We ran r2SCAN on the (11-20) surface of HfZrPd4In2 (space group P-6m2) (6.7 Å film) and found that its electronic density of states near the Fermi level (within about 0.2 eV) is 0.760 states/eV per atom. We ran r²SCAN+SOC on zirconium incorporated on the titanium sublattice in tetragonal Al5RuTi (space group P4/mmm, tetragonal) (substituted fraction x = 1/4) and found that its energy of substitution is -0.51 eV. When the (100) surface of orthorhombic Rh2Sb (space group Pnma, orthorhombic) (11.4 Å thick film) is calculated with HSE06, the computed E_g is 0.00 eV. We ran LDA on mercury incorporated on the indium sublattice (site 1 of 7) in tetragonal In11Ti5 (space group P4mm, tetragonal) (substituted fraction x = 1/22) and found that its electronic density of states near the Fermi level (within about 0.4 eV) is 0.610 states/eV per atom. We ran r²SCAN+rVV10 on tungsten incorporated on the tantalum sublattice in orthorhombic CoRuTaTi (space group Pmmm, orthorhombic) (substituted fraction x = 1/8) and found that its energy of substitution is 1.07 eV. We ran r2SCAN on a thin film exposing the (10-11) face of O2Zr3 (thickness of about 12 Å, with substitution of the outermost Zr by Ti) and found that its maximum local spin moment is 0.425 μB. When a neutral Se vacancy (next to 2 Mo and 1 W) in WMo3S4Se4 (space group Pmm2) (24-atom cell) is calculated with rVV10, the computed largest energy gap near the Fermi level is 0.291 eV and the computed occupied-unoccupied gap is 0.291 eV. When BaEu3H4Cl4 (space group I4mm) is calculated with PET-OMat-S (machine-learned potential), the Hill shear modulus is 18.62 GPa, the aggregate Young's modulus Y (VRH) is 47.93 GPa, the highest zone-center phonon frequency of the computed cell is 950.1 cm-1, the mixing energy relative to EuHCl and BaHCl in the P4/nmm structure is 21.67 meV per atom, the Poisson's ratio (Voigt–Reuss–Hill average) is 0.287 and the speed of sound (longitudinal, polycrystalline) is 3.507 km s⁻¹. When cubic CaO6Ra2W (space group Fm-3m, cubic) is calculated with PET-MAD-S 1.6 (machine-learned potential), the bulk modulus is 90 GPa. We ran LDA on arsenic incorporated on the sulfur sublattice in tetragonal Ag2MgS4Ti (space group I-4, tetragonal) (substituted fraction x = 1/16) (remark: doubtful: it includes the strain energy of another functional's geometry) and found that its energy of substitution is 2.62 eV. We ran r2SCAN on the (100) surface of monoclinic As2InRbZn (space group C2/m, monoclinic) (13.5 Å thick film) and found that its surface energy σ is 0.41 J/m². When the (110) surface of cubic AuCaSnY (space group F-43m, cubic) (5.2 Å thick film) is calculated with PBEsol, the ionization potential is 3.44 eV.